Simulation summary

[transition-state theory on RPBE//r2SCAN+rVV10] 4H-SiC(000-1):H (1 H per top C), etch step (*Si)3CH + H2O(g) → (*Si)3C(OH) + H2(g) (H2O replacing H), 0.98 nm² supercell (remark: r2SCAN+rVV10 missed its lab check on barriers; a lower path may exist; on the hexagonally stacked one of this polytype's two terraces): decadic logarithm of the barrier-crossing frequency per vacant site in s⁻¹ from the gas at 1 Torr and 25 °C = -72.1, decadic logarithm of the barrier-crossing frequency per vacant site in s⁻¹ from the gas at 1 Torr and 250 °C = -39.9, decadic logarithm of the barrier-crossing frequency per vacant site in s⁻¹ from the gas at 1 Torr and 600 °C = -22.6
[harmonic transition-state theory on RPBE//rev-vdW-DF2] the reaction CHCCHC* + O* → CCHCC* + OH* on Ir(211): log10(k_f/s⁻¹) at 200 °C, per site at unit coverages = -3.3, log10(k_f/s⁻¹) at 300 °C, per site at unit coverages = -0.4, log10(k_f/s⁻¹) at 400 °C, per site at unit coverages = 1.6, log10 of the site-normalized backward rate constant in s⁻¹ at unit coverages, 300 °C = 3.2
[scalar-relativistic ωB97M-V] an isolated pair of neutral Cs and Pt atoms, lowest electronic state found, head-on collision, by centre-of-mass energy (remark: not checked against measurements; lacks spin-orbit coupling, which matters here): internuclear separation at closest approach for E = 1 eV = 1.981 Å, internuclear separation at closest approach for E = 3 eV = 1.896 Å, internuclear separation at closest approach for E = 10 eV = 1.733 Å, internuclear separation at closest approach for E = 30 eV = 1.529 Å, internuclear separation at closest approach for E = 100 eV = 1.270 Å
[RPBE on rescaled rev-vdW-DF2 geometries] Zn substituting for one Si atom at a depth of 3.1 Å in Si-terminated C54 TiSi2(111), unit cell with a < b < c (remark: the same calculation in rev-vdW-DF2 missed its lab check on pure metals; the clean surface is partly reconstructed): substitutional energy of Zn at the Si site (μ_Zn and μ_Si from the pure solids) = 0.77 eV, ΔE_seg (this site minus the equivalent site at 4.4 Å depth) = -0.11 eV
[HSE06 on r2SCAN geometries] amorphous InGaZnO_x (In/Ga/Zn molar ratio 1/1/2), Zn atom (with a share of the trapped electrons; neighbours O at 1.97, 2.01 and 2.11 Å; nearest metal Ga at 2.57 Å; 3.63 Å from the defect) at interstitial H (charge -1; as a hydroxyl; nearest metals Zn at 2.4 Å, Zn at 2.5 Å, In at 2.7 Å, Zn at 2.8 Å and Zn at 3.3 Å) (remark: such values missed their lab check; a learned potential made the glass; metals trap two of the electrons, and in HSE06 such forms are almost never as stable as charge +1; includes a lasting rearrangement of the glass): electric quadrupole interaction constant C_Q(⁶⁷Zn) = -15.0 MHz, quadrupole asymmetry parameter η = 0.87
[r²SCAN] ZnO (P63mc) with Ge on 1.39% of the Zn sites (5.9×10²⁰ cm⁻³), periodic array of neutral dopants, at the undoped r2SCAN lattice, site symmetry 3m (remark: not checked against measurements): average Ge nearest-neighbor distance = 1.801 Å, shortest Ge nearest-neighbor distance = 1.800 Å, largest first-shell Ge–neighbor separation = 1.803 Å, shift of Ge away from its nominal lattice site = 0.00 Å, mean radius R_1 of the replaced atom's first coordination shell in the dopant-free host = 1.973 Å
[PBEsol + defect scattering theory] hexagonal VSi2 [P6222], Cl interstitial (Cl_i) (remark: not checked against measurements; only the initial slope, as a whole at.% may add far less): direction-averaged residual resistivity per atomic percent in the dilute limit = 86.6 μΩ cm per at.%
[HSE] diamond cubic Si [Fd-3m], complex of a substitutional Ge atom and a N interstitial (Ge_Si–N_i), charge 0, spin 1/2, about Cs symmetry, nucleus: Si with 4 Si at 2.37 to 2.46 Å, 3.31 Å from the atom with the most spin (remark: the isotropic part lacks core polarization): ²⁹Si HFC A_xx (principal value of smallest magnitude) = -80.8 MHz, intermediate-magnitude principal value of the ²⁹Si hyperfine tensor = -88.9 MHz, largest-magnitude principal component of A(²⁹Si) = -95.1 MHz
[rev-vdW-DF2] ZnCl2* → ZnCl* + Cl* on Rh(111) already carrying 11.9 × 10¹⁴ Zn adatoms/cm², 1.01 nm² surface supercell (remark: this method puts whole depositions too far uphill; the surface itself rearranges; an adsorbed state may be short-lived; the layer rearranges into a higher form than its reference, and a lower one may exist): reaction energy for separately adsorbed reactants and products = -0.10 eV
[transition-state theory on rev-vdW-DF2//r2SCAN+rVV10] F-covered Cu(111) (4.6 F atoms per nm² on the terrace), etch step *CuF + *F → CuF2(g) (the Cu is an adatom, and takes F from the terrace), surface unit cell of 0.88 nm² (remark: not checked against measurements; the products lie above the transition state): log10 of the first-order rate constant for the step from the initial state, in s⁻¹, at 25 °C = 10.2, log10 of the first-order rate constant for the step from the initial state, in s⁻¹, at 250 °C = 11.5, log10 of the first-order rate constant for the step from the initial state, in s⁻¹, at 600 °C = 12.1
[r²SCAN] amorphous InGaZnO4, Zn atom (with a share of the trapped electrons; neighbours O at 2.02, 2.04 and 2.13 Å; nearest metal In at 2.61 Å; 1.7 Å from the defect) at an O vacancy holding one H (charge -1; as H on metal; the missing O was bonded to 3 In and 1 Zn; nearest metals Zn at 1.7 Å, In at 2.0 Å, In at 2.3 Å, In at 2.3 Å and Zn at 3.0 Å) (remark: not checked against measurements; a learned potential made the glass; it may ionize in a larger cell; metals trap two of the electrons, and in HSE06 such forms are almost never as stable as charge +1; without the cell's charged background, about 0.2 eV higher per unit of positive charge; with the core hole its sign may differ): initial-state Zn 1s core-level shift (CLS) from the mean Zn binding energy in the defect-free film = 0.62 eV, ΔE_B(Zn 1s, initial state) with respect to the same site in the defect-free cell = 0.39 eV
[r2SCAN+rVV10] short-circuited W(110)/Hf0.5Zr0.5O2(001)/W(110) capacitor with a polar Pca2_1 film, 8 cation planes thick, ordered alloy, bcc W strained to fit the film, abrupt single-domain model, polarization counted from cubic fluorite, with 1/2 O removed and 1/2 F added for each outermost cation at its top interface, polarized toward the top interface (remark: not checked against measurements): electron barrier shift ΔΦ_e at the upper interface (nonstoichiometric minus stoichiometric) = -0.14 eV
[ωB97M-V//ωB97X-D3(BJ)] gaseous CpH, name: cyclopentadiene: contribution of carbon 2p atomic orbitals to the molecular orbital that loses an electron on vertical ionization = 99 %, RMS radius of the orbital vacated by vertical ionization = 1.6 Å
[transition-state theory on r2SCAN+rVV10] bare Mo(110), reaction MoCl5 → MoCl4* + Cl* at a full inhibitor layer of diethyl sulfide (bound by Et2S → C2H5S* + C2H5*; 2.6 per nm²), less one molecule per cell,, 1.54 nm² cell, gas at 10 Pa (remark: not checked against measurements; an unconfirmed saddle; the inhibitors move aside, over an unknown barrier; the reference layer relaxed to a lower form; with estimated vibrations): Arrhenius activation energy of the reaction from the adsorbed state at 400 °C = 0.26 eV, log10(A / s⁻¹) for the reaction from the adsorbed state at 400 °C = 13.2, log10 of the rate constant from the adsorbed state in s⁻¹ at 400 °C = 11.3, log10 of the reverse rate constant in s⁻¹ at 400 °C = 11.1, log10 of the site-normalized forward reaction rate in s⁻¹ at 400 °C, treating the reaction as irreversible = 4.1
[PBEsol + Landauer transport] Ag substituting for Cu at the (101)[010] symmetric tilt grain boundary in θ-CuAl2, 4.34 solute atoms per nm² (remark: the same calculation in r2SCAN missed its lab check on pure metals' clean boundaries; a lower structure of the clean boundary exists; the solute changed the boundary's structure; may not be converged): impurity-induced excess boundary resistance (resistance × area) = 0.138 fΩ m², areal resistance = 0.776 fΩ m², electron reflection coefficient R (mean) = 44.0 %, Landauer G/A = 0.5666 ×10¹⁵ S/m²
[r²SCAN] amorphous In-Ga-Zn oxide (In:Ga:Zn = 1:4:1), Ga atom (bonded to 4 O; 3.19 Å from the defect) at interstitial H (charge -1; as a hydroxyl; nearest metals Ga at 2.4 Å, Ga at 2.5 Å, In at 2.6 Å, Ga at 2.7 Å and In at 2.9 Å) (remark: not checked against measurements; a learned potential made the glass; metals trap two of the electrons, and in HSE06 such forms are almost never as stable as charge +1; includes a lasting rearrangement of the glass; without the cell's charged background, about 0.2 eV higher per unit of positive charge; with the core hole its sign may differ): initial-state Ga 1s core-level shift (CLS) from the mean Ga binding energy in the defect-free film = -0.17 eV, ΔE_B(Ga 1s, initial state) with respect to the same site in the defect-free cell = -0.47 eV
[ωB97X-D3(BJ)] gas-phase reaction Al(CH3)3 + Si(OCH3)(OSiH3)3 → Al(OSi(OSiH3)3)(CH3)2 + C2H6, second reactant: a molecular model of a methoxy group; surface modeled: silica: Δ‡S at 298 K and 1 bar (singlet PES, referenced to separated reactants) = -206.0 J/(mol K), ZPE contribution to ΔH‡ relative to the separated reactants on the singlet surface = 1.5 kJ/mol
[HSE06 ΔSCF on r2SCAN+rVV10 geometries] OH-terminated amorphous SiO2 (4.1 OH nm⁻²), Si atom (in C4H12NSi; bonded to 2 H and N, and to O of the surface) of the adsorbed product of the step O-H* + SiH2(NEt2)2 → O-SiH2(NEt2)* + HNEt2, θ = 0.69 nm⁻² (remark: its lab check passed, but had no case like this; one small patch, and a learned potential made the glass; the surface is metastable, as it has a lower form; the product may have lower forms): E_B(Si 2p3/2) (adsorbate-free surface E_vac = 0, calibrated to one experimental line) = 107.48 eV, ΔBE(Si 2p3/2) vs. the substrate peak = -1.44 eV
[HSE06 on r2SCAN geometries] amorphous indium zinc oxide with an atomic In:Zn ratio of 1:5, O atom (neighbours Zn at 1.95 Å (which has 4 O), Zn at 1.98 Å (4 O), Zn at 2.03 Å (4 O), Zn at 2.06 Å (4 O); H at 2.18 Å; 2.18 Å from the defect) at interstitial H (charge 0; as H on metal; nearest metals Zn at 1.7 Å, Zn at 1.7 Å, Zn at 2.6 Å, Zn at 2.8 Å and Zn at 2.9 Å) (remark: a learned potential made the glass; this form is never the stable one in HSE06): ¹⁷O isotropic hfcc = -43.0 MHz, smallest-magnitude ¹⁷O A-tensor principal component = -20.3 MHz, ¹⁷O hyperfine principal value (intermediate in magnitude) = -20.7 MHz, ¹⁷O hyperfine coupling A_zz (largest-magnitude principal value) = -88.1 MHz
[B2GP-PLYP-D3(BJ)//ωB97X-D3(BJ)] gas-phase dissociative electron attachment e⁻ + Mo(iPr)Cl5 → Mo(iPr)Cl4 + Cl⁻ (remark: not checked against measurements): minimum energy thermochemically required for the reaction at 0 K = -1.82 eV
[r2SCAN with HSE06 band edges] wurtzite GaN, W interstitial (W_i) (remark: a lower state may be missing; a further charge may be stable; a charge may not be stable): highest stable charge q = 5 e
[LAK] L12 Ag3In, crystal structure from r2SCAN: ρ₀ × λ, isotropic constant electron mean free path = 9.13 ×10⁻¹⁶ Ω m²
[GGA-PBEsol] InP [F-43m], in shear on (110) along [001], other stresses relaxed (remark: not checked against measurements): critical engineering shear strain at the stress peak = 26.2 %
[LAK] Au2Bi [Fd-3m], r2SCAN structure: average Fermi velocity = 9.25 ×10⁵ m/s
[ωB97M-V//ωB97X-D3(BJ)] gas-phase dissociation SiF2(OiPr)⁺ → SiF(OiPr)⁺ + F (remark: not checked against measurements): reaction energy for dissociation at 0 K = 6.11 eV
[transition-state theory on r2SCAN+rVV10] amorphous Al2O3 surface with an OH density of 7.2 nm⁻², reaction Mo(C6H6)2 → Mo(C6H6)* + C6H6 at a full inhibitor layer of bis(dimethylamino)dimethylsilane (bound by SiMe2(NMe2)2 + H* → SiC4H12N* + C2H7N; 1.8 per nm²), 1.11 nm² supercell, gas pressure 10 Pa (remark: not checked against measurements; a structure isn't fully relaxed; from a constrained structure, not a true saddle; one patch of a glass that a learned potential made; the slab has a lower form; with estimated vibrations): log10 of the net rate per site in s⁻¹ at 150 °C, ignoring competing reactions = -22.0, log10 of the net rate per site in s⁻¹ at 250 °C, ignoring competing reactions = -17.1, log10 of the net rate per site in s⁻¹ at 350 °C, ignoring competing reactions = -13.8
[PBEsol ΔSCF on r2SCAN geometries] monoclinic Ga2O3, Cl incorporated on the O sublattice (Cl_O), charge +1, on the O site with 3 Ga at 1.84 to 1.94 Å, atom: O with 4 Ga at 1.89 to 2.06 Å, 2.9 Å from the defect (remark: such values missed their lab check): O 1s core-level shift relative to the same site in the perfect crystal = 0.53 eV, O 1s BE shift referenced to the mean over O sites in the pristine host = 0.64 eV
[ωB97M-V/SMD//B3LYP-D4] first intermediate in the cleavage of the Ge–Sn bond of the GeSn cluster model GeF3-SnH3 by HF in aqueous solution, 3 further explicit waters, etchant at 1 mol/L, associative path; at this point: adduct: Ge-Sn Wiberg bond order (bond to the leaving group) = 0.81, central Ge atomic charge (IAO) = 1.33 e, IAO charge q(Sn) of the leaving atom = 0.70 e, bond order (Wiberg) of the new Ge–O linkage = 0.19
[PBE0-D3(BJ)] gaseous GaCl2(OSiH3): r_min(Ga–Cl), centre to ligand = 2.098 Å, longest Ga-Cl bond length, centre to ligand = 2.109 Å, central-atom-to-ligand Ga-O distance = 1.747 Å, IAO atomic charge at the Ga center = 1.00 e, QTAIM charge on the central Ga = 1.73 e
[r2SCAN+rVV10//rev-vdW-DF2] reaction NH3* + F* → NH2* + HF* on the Al/Co-terminated CoAl(110) surface (remark: not checked against measurements; the slab's lower magnetic state isn't used): reaction energy for separately adsorbed reactants and products = 1.15 eV
[r2SCAN + one-dimensional multiphonon theory with HSE06 coupling] zincblende SiGe, Nb incorporated on the Si sublattice (Nb_Si), ordered alloy, total magnetic moment 1 μB for q = 0 and 2 μB for q = -1 (remark: other routes probably dominate; such values missed their lab check badly, and real capture can be far faster): direct non-radiative multiphonon capture cross-section for holes at 300 K, defect initially in charge state -1 = 2.2e-24 cm²
[scalar-relativistic PBE0] an isolated pair of neutral Br and Nb atoms, lowest electronic state found, relative to the separate atoms (remark: not checked against measurements): two-body interaction energy at 0.3 Å separation = 9032.5 eV, two-body interaction energy at 0.35 Å separation = 6034.5 eV, two-body interaction energy at 0.4 Å separation = 4199.3 eV, two-body interaction energy at 0.45 Å separation = 3053.6 eV, two-body interaction energy at 0.5 Å separation = 2220.2 eV, two-body interaction energy at 0.6 Å separation = 1183.0 eV